We ran diffusion Monte Carlo on cohesion (with LDA's fixed nodes) on Al2Ca5Si3O14 (space group P1, triclinic) and found that its E_coh (DMC) is 6.21 eV/atom.

We ran a learned potential, quasi-harmonic to first order, on a structure that the potential relaxed and DFT didn't on Ga2Te5 (digallium pentatelluride) (space group I4/m, tetragonal) and found that its MLIP-predicted c-axis CTE at 300 K is 10.8 10⁻⁶/K.

We ran r²SCAN+U on MoLa3O6 (space group R-3, rhombohedral) and found that its V/N is 17 Å3/atom.

When the (001) surface of AgCd2AlS4 (space group I-42m) is calculated with r²SCAN+rVV10, the surface energy per unit area is 0.7 J/m^2.

When Cd2HgTe2Se (space group Cmc2_1, orthorhombic) is calculated with G₀W₀@r²SCAN (with r²SCAN's spin-orbit coupling added), the calculated lowest direct energy gap at the G0W0 level including spin–orbit interaction is 0.85 eV and the calculated difference between the direct and fundamental band gaps (G0W0+SOC) is 0.00 eV.

We ran r2SCAN on BeTaB (space group P-6m2, hexagonal) and found that its B_0 is 255 GPa.

We ran HSE06 on Rb3AsS4 (rubidium tetrathioarsenate) (space group I-43m, cubic) and found that its calculated bandgap energy is 3.4 eV.

When InAlO3 (space group P63/mmc) is calculated with evGW0, the calculated bandgap energy is 5.1 eV.

When CaAuTl (space group Cmcm) is calculated with r2SCAN, the formation enthalpy is -0.6 eV/atom.

We ran r2SCAN on AlZn2CuS4 (space group I-42m, tetragonal) and found that its energy to release solid elemental sulfur is 1.29 eV per S atom and its weight loss as sulfur in the first decomposition step is 4.6 %.

We ran r²SCAN, harmonic on Ba3MoN4 (space group Pbca) and found that its lowest zone-centre optical mode frequency calculated with r2SCAN (negative if imaginary) is 33 1/cm, its highest Γ-point phonon frequency without LO-TO splitting (r2SCAN) is 860 1/cm, its r2SCAN frequency of the softest cell-doubling mode (imaginary shown as negative) is 22 1/cm, its r2SCAN imaginary soft-mode frequency (most negative value, 0 if none) is 0 1/cm, its maximum phonon energy ħω_max (r²SCAN) is 861 1/cm and its first moment of the normalized r2SCAN phonon density of states is 280 1/cm.

We ran the RPA on formation and cohesion (on r²SCAN's orbitals) on Al2GeO5 (space group Cmcm) and found that its RPA atomization energy per atom is 5.61 eV/atom and its ΔE_f^RPA is -2.79 eV/atom.

When grattarolaite (Fe3O3(PO4)) (space group R3m) is calculated with spin-polarised G₀W₀@HSE06, the energy of the lowest unoccupied d state relative to the CBM (G0W0 on HSE06) is 0.00 eV.

When CrBiTeO6 (space group P-31c, trigonal) is calculated with r2SCAN, the formation enthalpy is -1.6 eV/atom.

We ran r2SCAN on FeAsS (iron arsenic sulfide) (space group P2_1/c, monoclinic) and found that its G is 130 GPa and its tensile modulus is 304 GPa.

When RbUO3 (space group Pm-3m) (u: 2.0) is calculated with the RPA on the spins' coupling (on r²SCAN+U's orbitals), the E_AFM − E_FM (RPA) is 5 meV per magnetic atom and the exchange coupling J through a single anion (RPA) is 0.900 meV.

When ZrCaN2 (space group I4_1/amd, tetragonal) is calculated with r2SCAN, the formation enthalpy is -1.7 eV/atom.

When Ti3ZrAs2 (space group I4mm, tetragonal) is calculated with the RPA on formation and cohesion (on r²SCAN's orbitals), the RPA atomization energy per atom is 5.17 eV/atom.

When antiperovskite lithium oxybromide (space group Pm-3m, cubic) is calculated with HSE06, the calculated minimum direct band gap is 5.88 eV.

We ran r²SCAN+rVV10 on PrNaTe2 (space group R-3m, rhombohedral) and found that its mass density is 5.22 g/cm3.

When rhombohedral cadmium metastannate is calculated with HSE06, the calculated minimum direct band gap is 2.87 eV. Experiment gives it a band gap of 3.07 eV (ilmenite).

When delafossite silver aluminate (space group R-3m, rhombohedral) is calculated with r2SCAN, the mass density is 6.30 g/cm3, the decomposition energy (negative if stable) is -59 meV per atom and the cohesive energy is 5.21 eV/atom.

We ran HSE06+D3 on C11H15BF2 (space group P-1) and found that its V/N is 9 Å3/atom.

We ran r2SCAN on Ca2SiS4 (space group Pnma) and found that its G is 21 GPa and its tensile modulus is 54 GPa.

When BaB2Se6 (space group Cmce) is calculated with r2SCAN, the formation enthalpy is -0.7 eV/atom.

We ran G0W0 with spin-orbit coupling on Sb2TeSe2 (space group C2/m) and found that its calculated bandgap energy is 0.5 eV.

When defect chalcopyrite cadmium thiogallate (space group I-4, tetragonal) is calculated with r²SCAN+rVV10, the mass density is 4.03 g/cm3, the decomposition energy (negative if stable) is -30 meV per atom and the cohesive energy is 3.66 eV/atom. Measurements on CdGa2S4 (I-4) find a density of 4.03 g/cm³ (defect chalcopyrite).

We ran r²SCAN+rVV10 on Hg3Se2F2 (space group I2_13, cubic) and found that its mass density is 9.28 g/cm3, its decomposition energy (negative if stable) is -45 meV per atom and its cohesive energy is 2.25 eV/atom.

When the (001) surface of SnHgLi2Se4 (space group I-42m, tetragonal) is calculated with r2SCAN, the surface energy per unit area is 0.4 J/m^2.

We ran r2SCAN on the (110) surface of MgLi2H4 (space group Cmmm, orthorhombic) and found that its ionization potential (IP) is 6.2 eV.

We ran HSE06 on O3-type sodium chromium disulfide (space group R-3m, rhombohedral) and found that its calculated minimum direct band gap is 2.83 eV.

We ran r²SCAN+rVV10 on the (001) surface of Y4SbTe3 (space group I4/mmm) and found that its surface energy per unit area is 0.6 J/m^2.